Simulation summary

- amorphous oxide with a metal composition of In:Ga:Zn = 2:3:1, O atom (bonded to 3 In and 1 Ga; 2.73 Å from the defect) at interstitial H (charge +1; as a hydroxyl; nearest metals In at 2.5 Å, In at 2.6 Å, In at 2.8 Å, In at 2.9 Å and Ga at 3.1 Å): r²SCAN (remark: such values missed their lab check; a learned potential made the glass) oxygen-17 quadrupolar coupling C_Q 2.74 MHz, electric field gradient asymmetry parameter 0.55
- gaseous Co(Me-amd)2, Me-amd: N,N'-dimethylacetamidinate: ωB97M-V//ωB97X-D3(BJ) E(S = 1/2) − E(S = 3/2) 30.2 kJ/mol
- reaction Al(dmap)I* → AlI* + dmap* on Al/Cu-terminated θ-CuAl2(101), dmap: 1-dimethylamino-2-propoxide: r2SCAN+rVV10//rev-vdW-DF2 (remark: this method puts whole depositions too far uphill) energy change of the surface reaction, each species adsorbed on its own 0.73 eV
- reaction SiH$_2$I$_2$* → SiHI$_2$* + H* on Si-terminated Mo$_3$Si(110) precovered with 3.7 PF$_3$ per nm², lateral cell area: 1.35 nm²: harmonic transition-state theory on optB88-vdW//rev-vdW-DF2 (remark: the same calculation in rev-vdW-DF2 missed its lab check on clean surfaces' barriers; the layer rearranges into a higher form than its reference, and a lower one may exist; an adsorbed state may be short-lived; the saddle is mainly another motion than the bond's breaking) log10 k$_b$ (s⁻¹ per site, unit coverages) at 300 °C 8.5